Computed values

Within r2SCAN+rVV10, Ba3VBS7 [Pnma, no. 62] is found to have a hole effective mass along the b axis of 0.46 m₀, a hole effective mass along the a axis of 11 m₀ and a m*_h,∥c of 11 m₀.
Within r2SCAN+rVV10, FrSH [I4/m, no. 87] is found to have a principal EFG component V_zz at the H site of 2.04 ×10²¹ V/m², a η_Q(H) of 0.01, an unsigned quadrupole coupling constant (QCC) of H of 0.141 MHz, a H NQR frequency ν_NQR (highest line) of 0.106 MHz, a principal EFG component V_zz at the S site of 17.6 ×10²¹ V/m² and a η_Q(S) of 0.06.
Sc6CuSn2 [P-62m, no. 189] was studied in r2SCAN, where its bulk modulus K equals 73 GPa.
Within r2SCAN, Nb3Fe5B2 [P4/mbm] is found to have an E_form of -0.18 eV atom⁻¹.
Within r2SCAN+rVV10 shifted to the HSE06 gap, C32H26O8 [P-1] is found to have a calculated energy difference ΔE (absorption onset minus band gap) of 0.08 eV, a direct absorption onset at α = 10 μm⁻¹ of 2.83 eV, an α at 589 nm (direct transitions only) of 0.00 per μm and an ideal PCE at 0.5 μm absorber thickness (direct transitions only) of 8.2 %.
In2Ga4O9 [P-3c1] was studied in r2SCAN shifted to the HSE06 gap, where its direct absorption onset at α = 1 μm⁻¹ equals 4.06 eV, its calculated energy difference ΔE (absorption onset minus band gap) equals 0.34 eV, its direct absorption onset at α = 10 μm⁻¹ equals 4.85 eV, its α at 589 nm (direct transitions only) equals 0.00 per μm and its ideal PCE at 0.5 μm absorber thickness (direct transitions only) equals 0.0 %.
Within r2SCAN+rVV10 shifted to the HSE06 gap, PuH2Br [R-3m] is found to have a n(E ⊥ c) at 589 nm of 2.24 and a n (E ∥ c, λ = 589 nm) of 2.16.
Within r2SCAN, Fe6Sn23 [Fm-3m] is found to have a cell volume per atom of 23.0 A^3/atom.
SbO2H5Cl6 [C2/c] was studied in r2SCAN+rVV10, where its C44 equals 5.4 GPa, its C55 equals 5.7 GPa, its C66 equals 8.8 GPa, its C15 equals 1.4 GPa, its C25 equals -2.8 GPa and its C35 equals 1.9 GPa.
PdRe2O8 [P-3, no. 147] was studied in r2SCAN+rVV10, where its mean atoms-in-molecules (AIM) basin volume for Pd equals 13.7 Å3, its mean atoms-in-molecules (AIM) basin volume for Re equals 12.0 Å3 and its mean atoms-in-molecules (AIM) basin volume for O equals 16.4 Å3.
Within r2SCAN+rVV10, SrNb4Se8 [C2/m, no. 12] is found to have a 4d-projected electron count per Nb site in the occupied bands of 4.0, a centre of gravity of the occupied Nb 4d states with respect to the Fermi energy of -2.73 eV, a 4p-projected electron count per Se site in the occupied bands of 4.5 and a centre of gravity of the occupied Se 4p states with respect to the Fermi energy of -3.05 eV.
Within r2SCAN+rVV10, CsTbCdCl6 [P312, no. 149] is found to have an E_form of -2.21 eV atom⁻¹.